{"formula": "HfMoSi", "sg": "Pnma", "xc": "vdW-DF-cx", "volume [Å³ per atom]": 16.3}
{"formula": "NiPdSi₂", "sg": "P2₁/m", "xc": "phonons alone in PBEsol, at 300 K", "mean free path of electrons at 300 K [nm]": 9.5}
{"formula": "Be₂Ni", "sg": "Fddd", "xc": "r2SCAN", "resistivity at 300 K of a square wire 8 nm wide in r2SCAN, with any correction for spin-orbit coupling [μΩ cm]": 17.9, "Drude lifetime of the electrons at 300 K in r2SCAN, with any correction for spin-orbit coupling [fs]": 18.6, "phonon-limited resistivity at 77 K by Ziman's formula in r2SCAN, with any correction for spin-orbit coupling [μΩ cm]": 0.88, "plasma energy in r2SCAN, with any correction for spin-orbit coupling [eV]": 5.06, "rise of the phonon-limited resistivity with temperature at 300 K in r2SCAN, with any correction for spin-orbit coupling [% per K]": 0.459, "ratio of the highest to the lowest resistivity by direction in r2SCAN, with any correction for spin-orbit coupling": 2.43}
{"formula": "GdS₃Sc", "sg": "Pnma", "xc": "r2SCAN", "free path beyond which half of the heat is carried at 300 K by the Boltzmann equation in r2SCAN [nm]": 19.8, "share of the heat-carrying phonons' scattering that is by four-phonon collisions at 300 K by the Boltzmann equation in r2SCAN [%]": 15.0}
{"formula": "Mg₃S₄Zn", "sg": "P-43m", "xc": "phonons at Γ and the response to a field (r2SCAN)", "static permittivity, as AMSET was given it": 6.8, "polar phonon's effective energy [meV]": 49}
{"formula": "CoGa2S4", "sg": "I-4", "xc": "r2SCAN", "calculated band gap [eV]": 1.62}
{"formula": "Cu₂O₇Sr₄", "sg": "Cmmm", "xc": "r2SCAN+U", "volume [Å³ per atom]": 16.5}
{"formula": "O₅SbV", "sg": "C2/c", "xc": "r2SCAN+U", "bulk modulus [GPa]": 58}
{"formula": "pyrochlore Lu₂O₇Sn₂", "case": "(211) surface", "xc": "r2SCAN", "remark": "may be polar", "surface energy [J/m²]": 1.92}
{"formula": "Cl₃Dy", "sg": "Cmcm", "expt.": "formation enthalpy = -977 kJ/mol (γ, PuBr3 type, 298 K)", "xc": "r2SCAN+rVV10", "formation energy [eV per atom]": -2.72}
{"formula": "CuO₄Sr₂", "sg": "I4/mmm", "xc": "r2SCAN, intrinsic part, bands filled at 300 K", "spin Hall conductivity in r2SCAN with the spin along its own flow [ħ/e S/cm]": 12, "spin Hall conductivity in r2SCAN [ħ/e S/cm]": 9}
{"formula": "NdO₃V", "sg": "P2₁/m", "xc": "r2SCAN+U", "remark": "4f levels left out", "calculated least direct gap [eV]": 1.37}